We ran transition-state theory on optB88-vdW//r2SCAN+rVV10 (no better than guessing on published processes) on the initial uptake of Mo(CO)6 with no inhibitor on Si(100)-(2×1), with one NH2 and one H on each dimer, and every NH2 on the same side of the row versus amorphous SiO2 with 4.1 OH per nm² (P_prec = 10 Pa) (remark: r2SCAN+rVV10 missed its lab check on sticking probabilities; first steps on ideal surfaces, not a film's selectivity; one patch of a glass that a learned potential made; the slab has a lower form; this approach missed its lab check on selectivity) and found that its log10 of the uptake rate on nitrided Si over that on SiO2 (150 °C) is -6.4, its log10 of the uptake rate on nitrided Si over that on SiO2 (250 °C) is -5.1 and its log10 of the uptake rate on nitrided Si over that on SiO2 (350 °C) is -4.2.